At the HSE06 on r2SCAN+rVV10 geometries level, polar o-Hf0.5Zr0.5O2 with 6.25% of the cations replaced by Ca and 3.12% of the O sites left vacant as compensation ((001) film at 0% biaxial strain, one quasi-random Hf15Zr15Ca2O62 cell) (remark: not checked against measurements) shows a calculated bandgap energy (counting any defect levels) of 5.10 eV.

According to PBEsol, polar o-Hf0.5Zr0.5O2 with 6.25% of the cations replaced by Gd and 1.56% of the O sites left vacant as compensation (clamped to the polar phase's (111) plane at -2% biaxial strain, in its own lowest orientation, one quasi-random Hf15Zr15Gd2O63 cell) (remark: not checked against measurements; 4f levels left out) has a calculated bandgap energy (counting any defect levels) of 3.34 eV.

According to HSE06 on r2SCAN+rVV10 geometries, polar o-ZrO2 co-doped on the cation sublattice with Sc (12.5%) and Ta (12.5%) (stress-free, one quasi-random Zr24Sc4Ta4O64 cell, lowest unconstrained path found for polarization reversal in 32 formula units) (remark: the saddle is unconfirmed) has a calculated bandgap energy (at the transition state) of 5.17 eV.

According to HSE06, polar o-Hf0.75Zr0.25O2 with 6.25% of the cations replaced by La and 1.56% of the O sites left vacant as compensation (stress-free, one quasi-random Hf23Zr7La2O63 cell) (remark: not checked against measurements) has a calculated bandgap energy (counting any defect levels) of 5.12 eV.

According to HSE06 on r2SCAN+rVV10 geometries, ferroelectric Pca21-phase HfO2 with uncompensated V_O (3.12% of O sites) (clamped to the polar phase's (001) plane at 0% biaxial strain, in its own lowest orientation, Hf32O62 cell) (remark: not checked against measurements) has a calculated bandgap energy (counting any defect levels) of 2.17 eV.

At the r2SCAN+rVV10 level, polar o-ZrO2 co-doped on the cation sublattice with Si (6.25%) and Ce (6.25%) (stress-free, one quasi-random Zr28Si2Ce2O64 cell) (remark: not checked against measurements) shows a calculated bandgap energy (counting any defect levels) of 2.26 eV.

At the r2SCAN level, zinc blende AlN co-doped with 12.5% Ca and 12.5% Zr on the cation sites (stress-free, one quasi-random Al36Ca6Zr6N48 cell) (remark: the same calculation in HSE06 missed its lab check) shows a calculated bandgap energy (counting any defect levels) of 2.11 eV.

According to HSE06 on r2SCAN+rVV10 geometries, non-polar orthorhombic (Pbcn) HfO2 with Zr on 75% of the cation sites (stress-free, one quasi-random Zr24Hf8O64 cell) has a calculated bandgap energy (counting any defect levels) of 6.25 eV.